Calculated properties

monoclinic Ca4IrCu (No. 15) by HSE06 → electronic DOS in a window of about ±0.4 eV centered on the Fermi energy 0.430 states/eV per atom
cubic IrSn2 (No. 225), vanadium dopant on a Sn site, 1 in 16 by TPSS → electronic DOS in a window of about ±0.4 eV centered on the Fermi energy 0.427 states/eV per atom
tetragonal TaCo2Cu (No. 123), Sc dopant on a Ta site, 1 in 8 by PBEsol (remark: doubtful: the average over energy may be far from the value at the Fermi level itself, and can even change the other way) → electronic DOS in a window of about ±0.4 eV centered on the Fermi energy 0.602 states/eV per atom
orthorhombic ordered W0.6Mo0.4Ge0.2Si1.8 (No. 42), neutral Ge-on-W antisite (next to 3 Ge and 7 Si), 45-atom cell by r2SCAN+rVV10 → electronic DOS in a window of about ±0.4 eV centered on the Fermi energy 0.186 states/eV per atom
Sc4AgZnGa2 (R-3m) by r2SCAN-L → electronic DOS in a window of about ±0.4 eV centered on the Fermi energy 0.717 states/eV per atom
anti-NiAs-type niobium mononitride, Al dopant on a Nb site, 1 in 18 by r2SCAN → electronic DOS in a window of about ±0.4 eV centered on the Fermi energy 0.240 states/eV per atom
cubic Ti4CuNi7Al4 (No. 215) by r2SCAN → electronic DOS in a window of about ±0.4 eV centered on the Fermi energy 0.683 states/eV per atom
tetragonal CaPt2ZnSi (No. 129) by optB88-vdW → electronic DOS in a window of about ±0.4 eV centered on the Fermi energy 0.466 states/eV per atom
V8Ga2C3N3 (P-3m1), Ta substituting for V (next to 3 N), 12.5% Ta by HSE06 → electronic DOS in a window of about ±0.4 eV centered on the Fermi energy 0.353 states/eV per atom
In3Bi3Se8 (R-3m), Te substituting for Bi, 1 in 6 by HSE06 → electronic DOS in a window of about ±0.4 eV centered on the Fermi energy 0.195 states/eV per atom
tetragonal Cu3Sn (No. 139), neutral C interstitial, 32-atom cell by HISS → electronic DOS in a window of about ±0.4 eV centered on the Fermi energy 0.214 states/eV per atom
tetragonal Fe5AgGe2 (No. 115), middle pair by optB86b-vdW → electronic DOS in a window of about ±0.4 eV centered on the Fermi energy 0.792 states/eV per atom, spin polarization near EF -25.75 %, net spin magnetisation per cell 21.31 μB, max. atomic spin moment ms 2.520 μB
Ge2C (I41/amd), neutral Ge interstitial, 30-atom cell by r2SCAN+rVV10 → electronic DOS in a window of about ±0.4 eV centered on the Fermi energy 0.131 states/eV per atom
cubic Cu3In7 (No. 229) by SOGGA → electronic DOS in a window of about ±0.4 eV centered on the Fermi energy 0.399 states/eV per atom
tetragonal Mg5Zn4 (No. 139), Cd dopant on a Zn site, 1 in 12 by r2SCAN+D3(BJ) → electronic DOS in a window of about ±0.4 eV centered on the Fermi energy 0.312 states/eV per atom
orthorhombic ordered W0.75Mo0.25Si2 (No. 65), As dopant on a Si site (next to 1 Mo, 5 Si and 4 W), 1 in 16 by r2SCAN → electronic DOS in a window of about ±0.4 eV centered on the Fermi energy 0.147 states/eV per atom